First-principles data

With MS1, we obtain for the (11-20) face of Ni2HfAs2 (P-3m1, #164) (5.9 Å thin film) a near-Fermi-level density of states (DOS, window half-width ≈ 0.2 eV) of 0.560 states/eV per atom.
With SCAN+rVV10, we obtain for a film with its surfaces parallel to the (100) planes of SnZr2 (thickness ≈ 8 Å) a near-Fermi-level density of states (DOS, window half-width ≈ 0.2 eV) of 1.213 states/eV per atom.
Calculations on a (010) film of Mg2NiGa3 (about 8 Å thick (on the ordered crystal's own axes), with Cd for the outermost Mg) with vdW-DF2 (remark: doubtful) yield a near-Fermi-level density of states (DOS, window half-width ≈ 0.2 eV) of 0.400 states/eV per atom.
With HISS, we obtain for the (001) face of MoV10 (C2/m, #12) (11.2 Å thin film) a near-Fermi-level density of states (DOS, window half-width ≈ 0.2 eV) of 0.908 states/eV per atom.
With DFT-HSE06, we obtain for the (11-20) surface of Zr2ZnN (R-3m) (4.9 Å film) a near-Fermi-level density of states (DOS, window half-width ≈ 0.2 eV) of 0.429 states/eV per atom.
With SCAN+rVV10, we obtain for the (110) surface of Ir4Co (I4/m) (12.6 Å film) a near-Fermi-level density of states (DOS, window half-width ≈ 0.2 eV) of 0.965 states/eV per atom, a degree of spin polarisation around E_F of -5.72 % and a highest spin magnetic moment among all atomic sites of 1.792 Bohr magnetons.
With rev-vdW-DF2, we obtain for BaPdZn2 (R3m) a near-Fermi-level density of states (DOS, window half-width ≈ 0.2 eV) of 0.596 states/eV per atom and an average Fermi velocity of 5.192 10⁵ m/s.
With DFT-HSE06, we obtain for BaSbAs (P2_1/m, #11) (remark: doubtful) a near-Fermi-level density of states (DOS, window half-width ≈ 0.2 eV) of 0.227 states/eV per atom.
With DFT-PBEsol, we obtain for the (101) face of Sn3La6O2 (I4/mmm, #139) (14.3 Å thin film) a near-Fermi-level density of states (DOS, window half-width ≈ 0.2 eV) of 0.746 states/eV per atom.
Calculations on Ta2Cr2C3 (C2/m, #12) with PBEsol+SOC yield a near-Fermi-level density of states (DOS, window half-width ≈ 0.2 eV) of 0.480 states/eV per atom.
With rMS-RPBEl, we obtain for a film with its surfaces parallel to the (100) planes of cobalt diselenide (ca. 9 Å thick, outermost selenium exchanged for tellurium) a near-Fermi-level density of states (DOS, window half-width ≈ 0.2 eV) of 0.589 states/eV per atom.
With DFT-PBEsol, we obtain for the (101) face of ZnCaBa4 (P4/mmm, #123) (8.0 Å thin film) a near-Fermi-level density of states (DOS, window half-width ≈ 0.2 eV) of 1.926 states/eV per atom.
Calculations on the (010) face of LaSrO4 (Cm, #8) (10.1 Å thin film) with DFT-HSE06 yield a near-Fermi-level density of states (DOS, window half-width ≈ 0.2 eV) of 0.463 states/eV per atom.
Calculations on the (101) face of Ga3Nb5 (I4/mcm, #140) (6.8 Å thin film) with r2SCAN+SOC yield a near-Fermi-level density of states (DOS, window half-width ≈ 0.2 eV) of 0.801 states/eV per atom.
Calculations on the (100) face of AlInPd2Ba (P4/nmm, #129) (4.6 Å thin film) with WC (remark: doubtful) yield a near-Fermi-level density of states (DOS, window half-width ≈ 0.2 eV) of 0.489 states/eV per atom.
Calculations on the (110) face of MnCrV4 (P4/mmm, #123) (6.1 Å thin film) with r2SCAN+rVV10 yield a near-Fermi-level density of states (DOS, window half-width ≈ 0.2 eV) of 1.319 states/eV per atom.
With r2SCAN+D3(BJ)-ATM, we obtain for the (11-20) face of SnCuZr (P6_3mc, #186) (4.4 Å thin film) a near-Fermi-level density of states (DOS, window half-width ≈ 0.2 eV) of 0.750 states/eV per atom.
With optB88-vdW, we obtain for the (100) surface of Mg2LaZn4 (I4/mmm) (10.4 Å film) (remark: doubtful) a near-Fermi-level density of states (DOS, window half-width ≈ 0.2 eV) of 0.518 states/eV per atom.
With r2SCAN+SOC, we obtain for the (100) surface of Ag2In3Sn2 (C2/m) (8.3 Å film) (remark: doubtful) a near-Fermi-level density of states (DOS, window half-width ≈ 0.2 eV) of 0.366 states/eV per atom.
With DFT-HSE06, we obtain for the (001) face of TaTi (P4/nmm, #129) (19.3 Å thin film) a near-Fermi-level density of states (DOS, window half-width ≈ 0.2 eV) of 1.274 states/eV per atom.
Calculations on the (11-20) surface of LaScPt2Ge2 (P-3m1) (8.7 Å film) with BEEF-vdW yield a near-Fermi-level density of states (DOS, window half-width ≈ 0.2 eV) of 0.582 states/eV per atom.
With rMS-RPBEl, we obtain for IrCr (Pmma, #51) a near-Fermi-level density of states (DOS, window half-width ≈ 0.2 eV) of 0.823 states/eV per atom.
With DFT-PBEsol, we obtain for the (001) face of Ni2Pt2W (C2/m, #12) (8.6 Å thin film) a near-Fermi-level density of states (DOS, window half-width ≈ 0.2 eV) of 1.154 states/eV per atom.
Calculations on the (100) face of IrMg2Si2 (P4/mbm, #127) (9.3 Å thin film) with DFT-PBEsol yield a near-Fermi-level density of states (DOS, window half-width ≈ 0.2 eV) of 0.407 states/eV per atom.